{"formula": "SrNiAuCd intermetallic", "sg": "R3m, rhombohedral", "case": "+3% (112̄0) biaxial strain", "xc": "SevenNet-l3i5 (machine-learned potential)", "softest optical mode frequency at q = 0 (negative if unstable) [cm⁻¹]": 65.46}
{"formula": "LaNbO4", "sg": "I41/a", "case": "+3% uniaxial strain along [001], other dimensions held", "xc": "PET-OMat-S (machine-learned potential)", "ΔE vs. the undeformed cell [meV/atom]": 5.781, "tension-positive uniaxial stress [GPa]": 4.104}
{"formula": "HfSnPtSe₆ (hafnium tin platinum selenide)", "sg": "R3, rhombohedral", "case": "-2.4% (0001) biaxial strain", "xc": "PET-OMat-S+D3(BJ) (machine-learned potential)", "remark": "without LO-TO splitting", "maximum zone-center phonon frequency (no LO-TO splitting) [cm⁻¹]": 233}
{"formula": "CsMg₂Hg₂As₃ (cesium magnesium mercury arsenide)", "sg": "Pmmm, orthorhombic", "xc": "PBEsol", "remark": "without LO-TO splitting", "maximum zone-center phonon frequency (no LO-TO splitting) [cm⁻¹]": 258}
{"formula": "Y₂RuSi (yttrium ruthenium silicide)", "sg": "Amm2, orthorhombic", "xc": "r2SCAN+rVV10", "mean density of states in a window of roughly ±0.2 eV centred on EF [states/eV per atom]": 0.533, "Fermi-surface average of vF [10⁵ m/s]": 3.492}
{"formula": "Br₄GaI₂MgTl", "sg": "C2, monoclinic", "xc": "PET-OMAD-S+D3(BJ) (machine-learned potential)", "V/N [A^3/atom]": 31.3}
{"formula": "BrClCuLi₄N", "sg": "Imm2, orthorhombic", "xc": "rev-vdW-DF2", "V/N [A^3/atom]": 16.5}
{"formula": "Ba₂ZnWSe₆ (barium zinc tungsten selenide)", "sg": "Fm3̄m, cubic", "xc": "r2SCAN", "ρ_calc [g/cm^3]": 6.312, "mean nearest-neighbour (NN) spacing [Å]": 2.732, "lattice constant a [Å]": 10.16, "average distance from the Se site to its 2 nearest neighbors [Å]": 2.541}
{"formula": "YRu2GaSi", "sg": "I4mm", "xc": "MACE-MPA-0 (machine-learned potential)", "softest optical mode frequency at q = 0 (negative if unstable) [cm⁻¹]": 99.11}
{"formula": "Rb2PdH6", "sg": "Fm-3m", "xc": "r2SCAN", "remark": "doubtful", "harmonic mean of the directional hole effective masses [m₀]": 3.999}
{"formula": "CuPt intermetallic", "sg": "P4/mmm, tetragonal", "xc": "LDA", "mean density of states in a window of roughly ±0.2 eV centred on EF [states/eV per atom]": 1.025, "Fermi-surface average of vF [10⁵ m/s]": 3.849}
{"formula": "ordered BeZnSe₁.₅S₀.₅", "sg": "Cm, monoclinic", "xc": "r2SCAN+D3(BJ)", "remark": "without LO-TO splitting", "maximum zone-center phonon frequency (no LO-TO splitting) [cm⁻¹]": 536}